Task: estimate the DFT-r2SCAN result for Y$_{2}$Ni$_{2}$Se(11$\bar{2}$0) in R$\bar{3}$m, #166 (slab thickness = 7.8 Å).
Answer: net spin moment 0.00 μB/atom

Task: estimate the DFT-PBEsol result for PdTl$_{2}$F$_{6}$ in P$\bar{3}$m1, #164.
Answer: electron band mass 2.99 m0

Q: What does DFT-PBEsol give for Cu2 In1 Nd1 in Fm$\bar{3}$m, no. 225?
A: The unit-cell parameter a is 6.650 Å, the calculated density is 8.722 g/cm^3, the average distance from each atom to its closest neighbor is 2.880 Å and the shortest interatomic distance d$_{min}$ is 2.880 Å.
Measurements on it find a = 6.735 Å (MnCu2Al type).

Q: What does DFT-r2SCAN give for Hf$_{2}$CuZn$_{6}$ in P$\bar{3}$m1, #164?
A: The unit-cell parameter a is 5.350 Å, the unit-cell parameter c is 5.581 Å, the calculated density is 9.755 g/cm^3, the average distance from each atom to its closest neighbor is 2.538 Å and the shortest interatomic distance d$_{min}$ is 2.435 Å.

Task: estimate the MS-B86bl result for a neutral O monovacancy (V$_{O}$) (site 3 of 3) in KH$_{3}$Cu$_{2}$P$_{2}$O$_{8}$F$_{2}$ in C2/m, #12 (cell size N$_{atoms}$ = 36).
Answer: M$_{tot}$ per cell 4 μ_B and highest spin moment of any atom 0.738 μ_B

Q: What does r2SCAN+rVV10 give for a two-dimensional crystal of CaGe$_{2}$P$_{2}$ in R$\bar{3}$m, #166 (2 monolayers)?
A: The average distance from each atom to its closest neighbor is 2.564 Å, the thickness between the outermost atoms is 14.43 Å and the average spacing between neighboring layers is 8.204 Å.

Q: What does rev-vdW-DF2 give for a Ti atom occupying a Pd lattice site (Ti$_{Pd}$) in pyrite-type PdSe$_{2}$ (1/8 substitution)?
A: The density of electronic states g(E) within roughly 0.4 eV on either side of the Fermi level is 0.637 states/eV per atom.

Task: estimate the DFT-r2SCAN result for CoNi$_{3}$Al$_{3}$(100) in Imm2, #44 (slab thickness = 4.0 Å).
Answer: work function φ 4.29 eV

Q: What does optPBE-vdW give for rock-salt TiN in Fm-3m?
A: The density of electronic states g(E) within roughly 0.4 eV on either side of the Fermi level is 0.440 states/eV per atom, the Hill shear modulus is 182.3 GPa, the modulus of elasticity (Hill average) is 447.5 GPa, the elastic stiffness constant C$_{11}$ is 566.1 GPa, the elastic stiffness constant C$_{12}$ is 127.0 GPa and the elastic stiffness constant C$_{44}$ is 161.0 GPa.
Experiment gives it a shear modulus of 210 GPa (polycrystal, 298 K), a Young's modulus of 440 GPa, a C11 of 631 GPa (cubic), a C12 of 165 GPa (cubic) and a C44 of 163 GPa (cubic).

Task: estimate the DFT-r2SCAN result for a Zr atom occupying a La lattice site (Zr$_{La}$) (next to 7 Ga) in La$_{4}$RhGa$_{3}$ in Pmm2, #25 (1/16 substitution).
Answer: density of electronic states g(E) within roughly 0.4 eV on either side of the Fermi level 0.854 states/eV per atom

Task: estimate the PET-OMat-S (machine-learned potential) result for Sr$_{2}$Cu$_{2}$HfSe$_{5}$(010) in C2/m, #12 (slab thickness = 6.0 Å).
Answer: surface energy σ 0.60 J/m2

Q: What does r2SCAN+rVV10 give for PbTe$_{3}$(100) in P4/nmm, #129 (slab thickness = 11.2 Å) (remark: doubtful: it includes the strain energy of another functional's geometry)?
A: The surface energy σ is 0.40 J/m2.

Task: estimate the MACE-MPA-0 (machine-learned potential) result for Sn$_{2}$HgO$_{2}$Cl$_{2}$ in C2/m, #12.
Answer: Hill shear modulus 8.09 GPa, modulus of elasticity (Hill average) 21.18 GPa, highest zone-center phonon frequency of the computed cell 455.9 cm⁻¹, ν$_{VRH}$ 0.310, v$_{L}$ (polycrystal) 2.308 km/s and aggregate shear-wave velocity V$_{S}$ 1.211 km/s

Task: estimate the DFT-HSE06 result for a Co atom occupying a Ga lattice site (Co$_{Ga}$) (6-fold site) in a sheet of Ga$_{2}$S$_{3}$ (1/16 substitution) (remark: doubtful).
Answer: electron affinity (EA) 4.48 eV

Task: estimate the DFT-r2SCAN result for Au$_{2}$Cu$_{2}$Sn$_{3}$Bi in P3m1, #156.
Answer: density of electronic states g(E) within roughly 0.4 eV on either side of the Fermi level 0.402 states/eV per atom

Q: What does DFT-PBEsol give for a neutral Ni-on-Co antisite (next to 9 Co and 3 Ni) in Co4PdNi3 in C2/m (32-atom cell)?
A: The density of electronic states g(E) within roughly 0.4 eV on either side of the Fermi level is 1.167 states/eV per atom, the near-E$_{F}$ spin polarization is -63.16 %, the M$_{tot}$ per cell is 34.74 μ_B and the highest spin moment of any atom is 1.758 μ_B.

Q: What does DFT-PBEsol give for RuNiAl$_{2}$ in P4/mmm, #123?
A: The density of electronic states g(E) within roughly 0.4 eV on either side of the Fermi level is 0.280 states/eV per atom.

Q: What does DFT-r2SCAN give for a Cl atom occupying a F lattice site (Cl$_{F}$) in SrCaNF in R3m, #160 (1/13 substitution)?
A: The calculated maximum bandgap in the neighbourhood of the Fermi energy is 2.190 eV and the calculated energy gap between occupied and unoccupied states is 2.190 eV.

Q: What does DFT-HSE06 give for the (11-20) surface of VW2CN2 in P-6m2 (5.7 Å film)?
A: The calculated energy gap is 0.00 eV.

Q: What does vdW-DF2 give for the (010) surface of La8AgGa2 in C2/m (7.7 Å film)?
A: The work function φ is 2.49 eV.

Q: What does rev-vdW-DF2 give for a neutral Ru monovacancy (V$_{Ru}$) in LaRuGe in P4/nmm, #129 (relative to the pure elements, supercell of 24 atoms) (remark: doubtful: it includes the strain energy of another functional's geometry)?
A: The formation energy E$_{f}$ is 1.13 eV.

Q: What does rVV10 give for a sheet of Bi2Te3 in R3m (3 layers) (remark: doubtful)?
A: The electron affinity (EA) is 4.84 eV.
In experiments on Bi2Te3 (R-3m), the electron affinity is 5.2 eV.

Task: estimate the DFT-r2SCAN result for Zr$_{6}$C$_{3}$N$_{2}$ in C2/m, #12.
Answer: density of electronic states g(E) within roughly 0.4 eV on either side of the Fermi level 0.298 states/eV per atom

Task: estimate the SG4 result for SnHg$_{3}$S$_{4}$ in I$\bar{4}$2m, #121 (remark: doubtful: it includes the strain energy of another functional's geometry).
Answer: enthalpy of formation -0.11 eV atom⁻¹